Calculated properties

[transition-state theory on ωB97M-V//r2SCAN+rVV10] a-HfO2 (6.7 OH/nm²), tetrakis(dimethylamido)hafnium adsorbed on a full inhibitor layer of benzenethiol (bound by PhSH + OH* → C6H5S* + H2O; 4.2 per nm²), less one molecule per cell,, at a gas pressure of 10 Pa, in a 1.19 nm² simulation cell (remark: not checked against measurements; one patch of a glass that a learned potential made; with estimated vibrations): log10 of the equilibrium fractional coverage by the intact molecule at 250 °C, ignoring reactions = -5.8
[HSE06 on r2SCAN+rVV10 geometries] TiO2 (rutile phase, 8-f.u. supercell, 3 Ti replaced with Si), single SQS, zero stress, space group P-1 (remark: not checked against measurements; functionals give different space groups): computed band gap = 3.45 eV
[HSE06] GeSi3 [#115], iodine at the germanium position, alloy with ordered site occupancies (remark: a charge may not be stable; this method missed its lab check): upper limit of the stable charge-state range = 2 e
[LC-ωPBE-D3(BJ)/SMD//B3LYP-D4] H2SO4 attack on a TaO(OH)2-OTaO(OH)2 cluster representing Ta2O5 with Ta–O bond rupture in aqueous medium, 3 additional explicit water molecules, 1 M preassociated etchant, incoming ligand binds to the metal first (remark: this method missed its lab check; includes the metal's uptake of water; the metal may hold too few waters; forms with a further bridge, which can be much lower, were left out): ΔG(isolated reactants → Ta–O cleavage TS4) at 25 °C = -84.2 kJ/mol, Gibbs energy ΔG of the post-reactive complex relative to the reactants at infinite separation (25 °C) = -87.0 kJ/mol
[r2SCAN] bixbyite diindium trioxide [#206], lithium interstitial defect, at the lowest point of the migration energy curve (remark: not checked against measurements): algebraically smallest eigenvalue of P_ij, the elastic dipole tensor, in the +1 charge state with E_F at the valence-band edge (positive if the crystal expands) = 4.7 eV, middle principal elastic dipole moment at charge +1, Fermi level at VBM (sign convention: positive expands the crystal) = 5.9 eV, largest principal value of the elastic dipole tensor in charge state +1 with the Fermi level at the VBM (positive for lattice expansion) = 7.9 eV
[RPBE] diffusion of Te along the fcc Ag Σ5 (210)[001] symmetric tilt GB (remark: the same calculation in r2SCAN missed its lab check): ΔE_sub of Te relative to the most stable Te state there = 0.00 eV, energy of substitutional Te paired with an Ag-site vacancy, relative to the lowest-energy Te state there = 0.09 eV, E(Te interstitial or interstitialcy) − E(most stable Te state there) = 0.22 eV
[PBE0-D3(BJ) on a saddle from the learned potential OrbMol-v2] gas-phase silylation CoCp(CO)2 + SiH4 → Co(SiH3)(CO)2 + CpH (remark: not checked against measurements; DFT didn't confirm this saddle): relative electronic energy ΔE of the singlet TS (separated reactants as zero) = 183.2 kJ/mol
[r2SCAN+rVV10] short-circuited Ni(111)/wurtzite GaN(0001)/Ni(111) capacitor, 8-cation-layer film, fcc Ni electrodes strained to the film's lattice, monodomain, sharp interfaces (remark: not checked against measurements): minimum in-plane principal strain applied to the electrode to match the film (positive for tension) = -1.9 %, maximum principal strain of the electrode matched to the film (tensile positive) = -1.9 %
[CCSD(T)//PBE0-D3(BJ)] gas-phase reaction SiH3(iBu) → SiH2 + isobutane (remark: the same calculation in ωB97M-V missed its lab check): one-step activation enthalpy at 298 K = 286.9 kJ/mol
[HSE06 on r2SCAN+rVV10 geometries] α-PbO2-type TiO2 with 1 Si for Ti in 16 formula units, stress-free (remark: the same calculation in r2SCAN+rVV10 missed its lab check; these methods wrongly put other TiO2 phases below rutile; the α-PbO2-type cell's phonons weren't tested): ΔE vs. rutile = 0.9 meV per formula unit
[PBEsol ΔSCF on r2SCAN+rVV10 geometries] OH-terminated m-ZrO2(-111) (4.5 bridging OH nm⁻²), C atom (in C6H17N2OZr; bonded to 3 H and C; one of 2 alike) of the adsorbed product of the step O-Zr(NEtMe)3* + H2O → O-Zr(NEtMe)2(OH)* + HNEtMe (earlier: Zr(NEtMe)4 binds at O-H and loses NEtMe as HNEtMe), coverage 0.75 × 10¹⁴ cm⁻² (remark: its lab check passed, but had no case like this; the product may have lower forms): C 1s XPS peak position on a binding-energy scale zeroed at the adsorbate-free surface's vacuum level and calibrated with one measured line = 289.77 eV
[transition-state theory on r2SCAN+rVV10 (no better than guessing on published processes)] bare Cu(111) as against amorphous SiO2 with 4.1 × 10¹⁴ OH/cm², initial uptake of HfCl4 after the inhibitor methanesulfonic acid (100 Pa; a layer with a one-molecule gap in each cell wherever it stays), precursor partial pressure 10 Pa (remark: this method missed its lab check on sticking probabilities; first steps on ideal surfaces, not a film's selectivity; one patch of a glass that a learned potential made; the slab has a lower form; this approach missed its lab check on selectivity; uptake on Cu(111) is rough; uptake on SiO2 may be too low): log10 of the ratio of the uptake rate on Cu(111) to that on SiO2 at 150 °C = 0.6, log10 of the ratio of the uptake rate on Cu(111) to that on SiO2 at 250 °C = 1.3
[r2SCAN ΔSCF on r2SCAN+rVV10 geometries] clean NiSi(010) surface (indexed in Pnma with b as the shortest axis), surface Ni atom (bonded to 6 Si, and to Si of the adsorbate; 1.3 Å below the adsorbate-free surface's top heavy atom) beside reacted SiH2 (split into SiH (on Ni and Si) and H (on Ni)), coverage 0.89 × 10¹⁴ cm⁻² (remark: its lab check passed, but had no case like this; the thin slab distorts; the surface is metastable, as it has a lower form; other products may be lower): XPS chemical shift of Ni 2p3/2 from the substrate component = -0.33 eV, Ni 2p3/2 initial-state shift vs. the substrate line = -0.24 eV, final-state relaxation term in BE(Ni 2p3/2) − BE(substrate Ni 2p3/2) = -0.09 eV
[rev-vdW-DF2] bare (110)-oriented molybdenum surface, ordered monolayer of the carboxylic acid C13H26O2 (R-COOH → RCOO* + ½ H2, R = dodecyl), grafting density 4.09 molecules/nm², 2 per simulation cell (remark: this kind of calculation missed its lab check; such tilts were far too large; a carboxylate has bent over, and binds through its carbon too): average chain tilt angle with respect to the surface normal = 46.5 °
[HSE06 on r2SCAN+rVV10 geometries] Be-doped rock-salt MgO (1 Be replacing Mg in 16 formula units), (111) film, +2% epitaxial strain, Cm phase (remark: not checked against measurements): computed band gap = 6.07 eV
[rev-vdW-DF2] the reaction Ti(CH3CH(CH3)O)2* + H* → Ti(CH3CH(CH3)O)* + CH3CH(CH3)OH* on N/Ti-terminated TiN(100) (remark: this method puts whole depositions too far uphill): surface reaction energy ΔE, each adsorbate in its own cell = 2.08 eV
[ωB97M-V//ωB97X-D3(BJ)] gaseous AsH(SiH3), name: hydrido(silyl)arsenic: contribution of arsenic 4p atomic orbitals to the molecular orbital that loses an electron on vertical ionization = 92 %, contribution of hydrogen 1s atomic orbitals to the molecular orbital that loses an electron on vertical ionization = 6 %, √⟨r²⟩ of the orbital emptied upon vertical ionization = 1.6 Å
[HSE06 ΔSCF on r2SCAN geometries] wurtzite gallium mononitride, magnesium at the gallium position next to fluorine at the nitrogen position, charge +1, atom: Mg with 3 N at 1.99 to 2.01 Å and 1 F at 2.05 Å, part of the defect (remark: such values missed their lab check, which had only other elements; the frozen core may make Mg's shifts 10 to 20% too large): Mg 2p binding energy minus that of magnesium substituting for gallium in charge state -1 = 1.65 eV
[r2SCAN + T-matrix and Boltzmann transport] zinc-blende carborundum, lithium at the silicon position, neutral defect with 3 unpaired electrons, concentration 1 × 10²⁰ cm⁻³ (remark: this method missed its lab check; leaves out scattering by the defect's spin or reorientation; may not be converged in the phonon mesh; the change in the bonds probably reaches beyond the atoms calculated): lattice contribution to thermal conductivity at 300 K including boundary scattering with L_b = 20 nm = 28.4 W m⁻¹ K⁻¹, lattice contribution to thermal conductivity at 300 K including boundary scattering with L_b = 100 nm = 60.0 W m⁻¹ K⁻¹, lattice contribution to thermal conductivity at 300 K including boundary scattering with L_b = 1000 nm = 107 W m⁻¹ K⁻¹
[RPBE on rescaled r2SCAN geometries] Ir [Fm-3m], free-standing 1.78 nm thick (111) film, 8 atomic layers, with 7.8 H atoms/nm² adsorbed in an ordered layer on the top face: electronic density of states D(E_F) per atom of the conducting material = 0.926 states/(eV atom)
[RPBE//rev-vdW-DF2] cyclo-C(CH)CH(O)CHCCCH_ads at the Ru(10-11) surface (remark: the same calculation in rev-vdW-DF2 missed its lab check): formation energy relative to CH4(g), H2O(g) and H2(g) = 9.70 eV
[r2SCAN+rVV10] adsorbed Co(CO)3(NO) on bare Cu(111), coverage 1.14 × 10¹⁴ cm⁻², molecular state (remark: this method missed its lab check): adsorption energy E_ads (negative = exothermic) = -1.11 eV
[optB88-vdW//r2SCAN+rVV10] bare W(110), MoCl5 adsorbed on a full inhibitor layer of benzotriazole (bound by benzotriazole → C6H5N3*; 2.0 per nm²), 1.48 nm² cell (remark: not checked against measurements): E_ads of the molecule (negative = bound) = -1.96 eV
[scalar-relativistic r2SCAN] isolated neutral Na–Cs atom pair, putative electronic ground state: energy spacing of the two most stable electronic configurations identified at an interatomic distance of 1 Å = 0.25 eV, energy spacing of the two most stable electronic configurations identified at an interatomic distance of 1.1 Å = 0.40 eV, energy spacing of the two most stable electronic configurations identified at an interatomic distance of 1.2 Å = 0.57 eV, energy spacing of the two most stable electronic configurations identified at an interatomic distance of 1.3 Å = 0.71 eV, energy spacing of the two most stable electronic configurations identified at an interatomic distance of 1.4 Å = 0.81 eV, energy spacing of the two most stable electronic configurations identified at an interatomic distance of 1.5 Å = 0.85 eV
[B2GP-PLYP-D3(BJ)//ωB97X-D3(BJ)] ion-pair production in the gas phase (e + [AlI3]2 → AlI3⁺ + AlI3⁻ + e) (remark: not checked against measurements): thermochemical threshold at 0 K = 8.81 eV
[transition-state theory with Eckart tunneling on CCSD(T)//ωB97X-D3(BJ)] reaction of Zn(C2H5)2 with HI to form Zn(C2H5)I and C2H6 in the gas phase (remark: the same calculation in ωB97M-V missed its lab check on rates; its basis overbinds saddles with such heavy atoms, so the barrier is probably too low): log10 of the high-pressure-limit rate constant (cm³ molecule⁻¹ s⁻¹) at 100 °C = -15.6, log10 of the high-pressure-limit rate constant (cm³ molecule⁻¹ s⁻¹) at 200 °C = -15.1, log10 of the high-pressure-limit rate constant (cm³ molecule⁻¹ s⁻¹) at 300 °C = -14.8, log10 of the high-pressure-limit rate constant (cm³ molecule⁻¹ s⁻¹) at 400 °C = -14.5
[r2SCAN+rVV10] AlEt3 adsorbed on α-cristobalite SiO2(101) with 4.9 single silanols per nm², coverage 0.61 per nm², intact: surface deformation energy = 0.20 eV, adsorbate deformation energy = 0.23 eV, interaction energy of the deformed adsorbate and surface = -1.77 eV, dispersion component of the adsorption energy from the nonlocal correlation functional = -0.43 eV
[transition-state theory on r2SCAN+rVV10] amorphous Si3N4 with surface densities of 4.3 NH2 and 4.3 NH per nm², reaction MoO2Br2 → MoO2Br2* (in which the surface's Si-N bond parts), at a gas pressure of 10 Pa, in a 1.16 nm² simulation cell (remark: this method missed its lab check on sticking probabilities; its edge-sharing tetrahedra may be unusually reactive; one patch of a glass that a learned potential made; the product can fall back, so it assumes a further step that takes 1 s; the slab has a lower form; with estimated vibrations): log10(net TOF / s⁻¹) at 150 °C, without competing reactions = -0.3, log10(net TOF / s⁻¹) at 250 °C, without competing reactions = 1.0, log10(net TOF / s⁻¹) at 350 °C, without competing reactions = -1.1, log10(net TOF / s⁻¹) at 450 °C, without competing reactions = -2.8
[r2SCAN + T-matrix and Boltzmann transport] zinc-blende InAs [F-43m], Ge on As's site, charge -1, no free-carrier scattering, 1e20 defects/cm³ (remark: this method missed its lab check on dopants that give free carriers; the defect's scattering is probably a little low; the change in the bonds probably reaches beyond the atoms calculated; the host's gap nearly or wholly closes in this functional): mean defect-induced phonon scattering rate at 0.5 THz = 0.0082 ns⁻¹, mean defect-induced phonon scattering rate at 1 THz = 0.36 ns⁻¹, mean defect-induced phonon scattering rate at 1.5 THz = 15 ns⁻¹, mean defect-induced phonon scattering rate at 2 THz = 9.1 ns⁻¹
[B3LYP-D4/C-PCM] TS2 structure on the Si–O cleavage pathway of SiF3-OSiH3 (a molecular model of SiO2) reacting with H3PO4 in water, 3 further explicit waters, etchant at 1 mol/L, associative path; at this point: Si-O forms: Si–O_LG distance (LG: leaving group) = 1.682 Å, magnitude of the imaginary frequency ν‡ = 61 cm-1, Si-O distance (forming bond) = 2.912 Å, forming bond–leaving group bond angle = 75 °
[ωB97M-V without VV10//ωB97X-D3(BJ)] gaseous AlCl2(OH2), name: aquadichloroaluminium (remark: not checked against measurements): isotropic static electronic polarizability = 10.6 Å^3
[HSE06-D3(BJ)//r2SCAN+rVV10] a-Ta2O5 (4.7 OH/nm²), reaction C2H3O2* + H2O → AcOH + OH* at a full inhibitor layer of acetic acid (bound by AcOH + OH* → C2H3O2* + H2O; 3.9 per nm²), surface cell area 1.27 nm² (remark: r2SCAN+rVV10 missed its lab check on layers' densities and losses; one patch of a glass that a learned potential made; the reference surface relaxed to a lower form; the slab has a lower form): transition-state energy relative to the separated reactants = -0.85 eV, adsorbed-product state energy with respect to the isolated reactants = -0.86 eV, reaction energy to the fully separated products, referenced to the separated reactants = 0.52 eV, byproduct desorption energy, E_des = 1.38 eV